DFT results

| Compound | Case | Theory | Calculated minimum direct band gap [eV] |
|---|---|---|---|
| ZnTe | (101̄0) thin film, about 7 Å thick | PBEsol+D3 | 1.942 |